First-principles data

With PBE+D3(BJ), we obtain for VSn₃S₆Se₂ (P2/m, monoclinic) (-1.6% biaxial strain in the (001) plane) a net spin moment of 0.07 μB/atom.
With r2SCAN, we obtain for L12 PtNi3 (Pm-3m) (on the lattice of PtCu3) a net spin moment of 0.73 μB/atom. Measurements on unstrained PtNi3 (Cu3Au type, Pm-3m) find a saturation moment per atom of 0.415 μB (0 K, ordered state).
With LDA, we obtain for Sr2MnBiO6 (Fm-3m) a net spin moment of 0.33 μB/atom.
With r2SCAN, we obtain for VMoN₂ (P4/mmm, tetragonal) (remark: doubtful) a net spin moment of 0.16 μB/atom.